DFT results

At the PET-OMat-S (machine-learned potential) level, scandium orthoniobate in P-4m2 (at 6 GPa) (remark: without LO-TO splitting) shows a highest Γ-point phonon frequency of 654 1/cm.
At the PET-MAD-S 1.6 (machine-learned potential) level, Zr4S7Se in R3m (remark: without LO-TO splitting) shows a highest Γ-point phonon frequency of 325 1/cm.